Calculated properties

| compound | symmetry | system | method | remark | result |
|---|---|---|---|---|---|
| W3MnB8 | Pm | - | LDA | doubtful: it includes the strain energy of another functional's geometry | alloy formation enthalpy from the R-3m parent compounds MnB2 and WB2 49.17 meV per atom |
| cadmium diarsenide (CdAs2) | P41212 | (001) slab, 10.3 Å slab | HISS | doubtful: it includes the strain energy of another functional's geometry | surface energy γ 0.36 J/m2 |
| Sb2CrS6 | P-1 | Se_S center (next to 1 Cr and 2 Sb), 1-in-24 replacement | LDA | doubtful: the average over energy may be far from the value at the Fermi level itself, and can even change the other way | spin polarization near the Fermi level -0.76 % |
| YHfNi2Al4 | Amm2 | (010) surface, 10.1 Å film | HISS | - | computed energy gap 0.00 eV |